Simulation summary

Crystal; Symmetry; Case; Method; Result
B6Hf3In2Ta; P3m1, no. 156; -; DFT-r2SCAN; formation energy -0.74 eV atom⁻¹
AlCoGa15Ir14; R3m, no. 160; neutral vacancy on the iridium sublattice, Ir-rich; DFT-r2SCAN; formation energy 0.19 eV
BN2Na3; P21/c, no. 14; -; DFT-r2SCAN; formation energy -0.65 eV atom⁻¹
Li2HfCl6; P-31m; -; r²SCAN+rVV10; magnetic moment 0.00 μB/atom
Ca3NSb; P63/mmc, no. 194; -; DFT-r2SCAN; B0 57 GPa
C14Lu3Zr13; Pm-3m, no. 221; -; DFT-r2SCAN; magnetic moment 0.00 μB/atom
Ba4Ga8Ge15; I-42m, no. 121; -; DFT-HSE06; "calculated smallest valence-to-conduction band separation at the same k-point 0.80 eV; calculated band gap including spin-orbit coupling 0.69 eV"
O3PtZn; R-3, no. 148; -; DFT-r2SCAN; "shear elastic modulus 41 GPa; Young's modulus E 116 GPa"
ThCr2Si2-type As2BaRu2; -; -; SCAN; "crystallographic density Dx 7.66 g cm⁻³; electronic DOS g(EF) 0.33 per eV per atom"
Al2GaN3; Cmc21, no. 36; -; DFT-r2SCAN; magnetic moment 0.00 μB/atom
As2Se2Te; C2/m, no. 12; -; r²SCAN+rVV10; "crystallographic density Dx 5.53 g cm⁻³; ΔE vs. competing phases 1 meV/atom; E_coh per atom 2.89 eV atom⁻¹"
I2Sb2V; P-3m1, no. 164; -; r²SCAN+D3; B0 20 GPa